Calculated properties

## niobium at the coincidence-lattice interface of molybdenum (110) with the nitrogen-terminated (111) face of TiN, most stable site, one solute atom per 0.98 nm², matched at 14:13 surface cells, rotated by 0.8°, TiN strained by 0.2% and -2.7%
r2SCAN meta-GGA results
remark: an idealized interface, with no sites tried inside the TiN
shortest Nb-N distance from the solute: 2.10 Å
shortest Nb-Mo distance from the solute: 2.68 Å
Bader charge of the Nb solute: 1.32 e
Voronoi volume of the Nb solute: 13.7 Å³